Calculated properties

1. stepped Si(001)-2x1:Cl surface, SB steps, rebonded edge structure, reaction Si2H6(g) + Cl* → SiH3* + SiH3Cl(g) (exchange with a surface group; the two bonds swap partners) at a surface Si atom that is rebonded to a step, 4.73 nm² surface cell: transition-state theory on HSE06-D3(BJ)//r2SCAN+rVV10 (remark: not checked against measurements) log10 of the rate in s⁻¹ per unoccupied site for gas-phase reactant at 1 Torr crossing the barrier at 400 °C -12.7, log10 of the rate in s⁻¹ per unoccupied site for gas-phase reactant at 1 Torr crossing the barrier at 600 °C -9.3, log10 of the rate in s⁻¹ per unoccupied site for gas-phase reactant at 1 Torr crossing the barrier at 800 °C -7.2, log10 of the rate in s⁻¹ per unoccupied site for gas-phase reactant at 1 Torr crossing the barrier at 1000 °C -5.7, log10[k(400 °C)/s⁻¹], starting from the adsorbed state -4.9, log10[k(600 °C)/s⁻¹], starting from the adsorbed state -1.1